Simulation summary

BCl₃(a) → BCl₂(a) + Cl(a) on the Mo(111) facet was studied in RPBE//rev-vdW-DF2 (remark: not checked against measurements), where its reaction energy with each species adsorbed separately equals -0.47 eV.
the reaction W(OH)* → WO* + H* on W(110) was studied in optB88-vdW//rev-vdW-DF2 (remark: this method puts whole depositions too far uphill), where its reaction energy with each species adsorbed separately equals -0.61 eV.